Calculated properties

Task: estimate the DFT (r2SCAN) result for Sc3TaRh4 (space group P4/mmm).
Answer: average Sc Bader charge 1.57 e, average Ta Bader charge 1.31 e and average Rh Bader charge -1.50 e

Task: estimate the DFT (r2SCAN) result for Pd8Ag2Bi (space group C2/m).
Answer: average Pd Bader charge -0.12 e, average Ag Bader charge 0.13 e and average Bi Bader charge 0.74 e

Q: What does r2SCAN+rVV10 give for Na2BiInTe4 (space group P2/m)?
A: The average Na Bader charge is 0.84 e, the average Bi Bader charge is 0.88 e, the average In Bader charge is 0.98 e and the average Te Bader charge is -0.89 e.

Q: What does DFT (r2SCAN) give for Sc2NiPd (space group P4/mmm)?
A: The average Sc Bader charge is 1.54 e, the average Ni Bader charge is -1.54 e and the average Pd Bader charge is -1.54 e.

Q: What does DFT (r2SCAN) give for Mg2CuIn (space group I4/mmm)?
A: The average Mg Bader charge is 1.51 e, the average Cu Bader charge is -1.28 e and the average In Bader charge is -1.73 e.

Task: estimate the r2SCAN+rVV10 result for C4H12F2Ga2N2O8P2 (space group P-1).
Answer: average N Bader charge -1.11 e, average H Bader charge 0.23 e, average Ga Bader charge 2.10 e, average C Bader charge 0.29 e, average P Bader charge 3.89 e and average O Bader charge -1.52 e

Q: What does r2SCAN+rVV10 give for K3TlCl4 (space group I4/mmm)?
A: The average K Bader charge is 0.85 e, the average Tl Bader charge is 0.70 e and the average Cl Bader charge is -0.81 e.

Q: What does r2SCAN+rVV10 give for Tl6ReCl12 (space group R-3)?
A: The average Tl Bader charge is 0.80 e, the average Re Bader charge is 1.91 e and the average Cl Bader charge is -0.56 e.

Task: estimate the DFT (r2SCAN) result for YZnAsO (space group P4/nmm).
Answer: average Y Bader charge 2.15 e, average Zn Bader charge 0.52 e, average As Bader charge -1.24 e and average O Bader charge -1.43 e

Q: What does r2SCAN+U give for BaZnMoF7 (space group P21/c)?
A: The average Ba Bader charge is 1.77 e, the average Zn Bader charge is 1.51 e, the average Mo Bader charge is 2.16 e and the average F Bader charge is -0.78 e.

Q: What does r2SCAN+rVV10 give for C11H15N3O2 (space group C2/c)?
A: The average C Bader charge is 0.50 e, the average H Bader charge is 0.05 e, the average O Bader charge is -1.21 e and the average N Bader charge is -1.29 e.

Q: What does r2SCAN+rVV10 give for BaBiAuTe3 (space group P21/m)?
A: The average Ba Bader charge is 1.39 e, the average Bi Bader charge is 0.90 e, the average Au Bader charge is -0.28 e and the average Te Bader charge is -0.67 e.